Crystal; Case; Method; WBI(Si–O_leaving); Central Si atomic charge (IAO) [e]; Leaving-oxygen IAO charge [e]
second transition state in the aqueous cleavage of the Si-O bond of Si(CH3)2-O in the ring Si(CH3)2O(SiH2O) (a cluster model of a low-k organosilicate) by HF with H3O⁺; "3 further explicit waters, etchant at 1 mol/L, its parts already together, associative path; at this point: H transfer"; ωB97M-V/SMD//B3LYP-D4; 0.53; 1.69; -0.90
third intermediate in the aqueous cleavage of the Si-O bond of SiF3-OSi(OH)3 (a cluster model of SiO2) by acid hydrolysis with H3O⁺; "2 further explicit waters, etchant at 1 mol/L, associative path; at this point: adduct"; ωB97M-V/SMD//B3LYP-D4; 0.44; 1.99; -0.88